Calculated properties

Task: estimate the DFT (LDA) result for B2 N1 Sb1 (P-6m2, No. 187).
Answer: formation energy 1.54 eV/atom

Task: estimate the DFT-r2SCAN result for hexagonal Ni$_2$Si.
Answer: formation energy -0.49 eV/atom
As measured, Ni2Si (orthorhombic, Pnma) has a formation enthalpy of -34.1 kcal/mol, or -0.493 eV/atom (298 K).